Calculated properties

compound & symmetry & system & theory & remark & result \\
\hline
ZnSiN2 & R3m & - & PBE+D3(BJ) & - & C13 91.71 GPa; C33 369.6 GPa; C44 75.03 GPa \\
CdCO3 & R-3c & on the lattice of MgCO3 & HSE06@PBE & - & calculated band gap Eg 5.6 eV \\
Zr3HfO8 & Amm2, no. 38 & -0.75% biaxial strain in the (001) plane & DFT-PBE & - & lattice constant a 3.588 Å; unit-cell parameter b 7.172 Å; unit-cell parameter c 10.57 Å; D_calc 7.084 g/cm³; mean nearest-neighbour (NN) spacing 2.067 Å; shortest bond length from Hf to its first coordination sphere 2.057 Å \\
Cd2SSe & R-3m, no. 166 & - & PET-MAD-S 1.6 (machine-learned potential) & - & average volume per atom 22 Å^3/atom \\
IrTaO4 & Cmmm, no. 65 & - & DFT-PBE & doubtful: it includes the strain energy of another functional's geometry & formation energy from the elements -1.9 eV atom⁻¹ \\
Ni3Pd3GeSi2 & P-6, no. 174 & +1% biaxial strain in the (0001) plane & SevenNet-l3i5 (machine-learned potential) & - & strain energy Es 1.085 meV per atom; average in-plane stress (σxx + σyy)/2 (tensile > 0) 1.302 GPa \\
SnSi4C5 & P3m1, no. 156 & -1.2% biaxial strain in the (0001) plane & GW (G0W0@PBE) & - & calculated band gap Eg 1.2 eV \\
VNbTa2Si4 & Pmmm, no. 47 & - & DFT (LDA) & doubtful: it includes the strain energy of another functional's geometry & formation energy from the elements -0.3 eV atom⁻¹ \\